With r²SCAN, we obtain for tetragonal Y2FeAu (P4/mmm, tetragonal) an Au NQR frequency ν_NQR (highest line) of 122 MHz.

Calculations on hexagonal WN(10-10) on a monoclinic BiS2(10-1) substrate with r2SCAN+rVV10 with HSE06 band edges (remark: this method failed a lab check: a barrier's change between two metals on one substrate) yield an n-type SBH of -0.01 eV.

With r2SCAN with HSE06's shift, we obtain for amorphous Sb24S59Te17 a theoretical Tauc-plot optical bandgap of 1.422 eV and an index of refraction at 1550 nm of 2.793.

With r2SCAN+rVV10, we obtain for PtAsBr (P42/mmc) a luminous transmittance of a 10 nm thick film of 39 %.

Calculations on the 197Au Mössbauer resonance in tetragonal LaPdAuSi2 (I-4m2, tetragonal) with r²SCAN yield a quadrupole splitting (QS) at the Au site of -0.43 mm/s, an EFG Vzz (Au) of -4.07 ×10²¹ V/m² and an asymmetry parameter of the electric field gradient at Au of 0.00.

Calculations on orthorhombic TlCeHgSe3 (Cmcm, orthorhombic) with r2SCAN+rVV10 yield an asymmetry parameter of the electric field gradient at Tl of 0.66, an EFG Vzz (Hg) of -19.4 ×10²¹ V/m², an asymmetry parameter of the electric field gradient at Hg of 0.27, a magnitude of the Hg quadrupole coupling constant of 182 MHz and a Hg NQR frequency ν_NQR (highest line) of 92.1 MHz.

With r²SCAN, we obtain for Na4MgNp3N8 (R-3m) an energy above hull (E_hull) of 24 meV atom⁻¹.

With r2SCAN+rVV10 with HSE06 band edges, we obtain for an oxygen substitutional on chlorine (O_Cl) in triclinic C11H16Cl3N5Pd (P-1, triclinic) (site 2i at 0.05 0.89 0.79, in equilibrium with the phases into which the crystal would decompose) a formation energy (charge 0, Fermi level at VBM) of 0.21 eV.

Calculations on interstitial Al in GaAl3N4 (Pmn21) with HSE06 yield a charge-state transition level (3+/+) referenced to the VBM of 2.70 eV, a charge-state transition level (3+/+) under the CBM of 2.26 eV, a charge-state transition level (+/0) referenced to the VBM of 4.11 eV, a charge-state transition level (+/0) under the CBM of 0.86 eV and a charge-state transition level (0/-) under the CBM of 0.62 eV.

Calculations on a tungsten substitutional on tantalum (W_Ta) in monoclinic Ba2LaTaO6 (P2_1/c, monoclinic) with r2SCAN with HSE06 band edges (remark: further charges may be stable) yield a charge-state transition level (+/0) referenced to the VBM of 4.01 eV, a charge-state transition level (+/0) under the CBM of 1.08 eV, a charge-state transition level (0/-) referenced to the VBM of 4.43 eV, a charge-state transition level (0/-) under the CBM of 0.66 eV, a charge-state transition level (-/2-) referenced to the VBM of 4.72 eV and a charge-state transition level (-/2-) under the CBM of 0.37 eV.

With r2SCAN+rVV10 with HSE06 band edges, we obtain for a cubic PbSe(100)/tetragonal InGaAs2(100) [zincblende (110)] junction (remark: this method missed its lab check) a valence band offset Ev(PbSe) − Ev(InGaAs2) of 0.06 eV and a conduction band offset Ec(PbSe) − Ec(InGaAs2) of -0.35 eV.

With r2SCAN+U, we obtain for triclinic NiV3O8 (P1, triclinic) a r.m.s. amplitude of vibration of oxygen parallel to the a axis at 298 K of 0.085 Å, an rms vibrational amplitude of O in the b direction at 298 K of 0.082 Å and an rms vibrational amplitude of oxygen in the c direction at 298 K of 0.083 Å.